Simulation summary

* La4KSiTe4 (R-3m, No. 166): r²SCAN volume 35.5 Å³/atom
* ZrHf2InS6 (R-3, No. 148): r2SCAN+rVV10 volume 25.9 Å³/atom
* CdPbS2 (R-3m, No. 166): r2SCAN+rVV10 volume 23.0 Å³/atom
* ZnCd2MgS4 (Pc, No. 7): r²SCAN volume 23.1 Å³/atom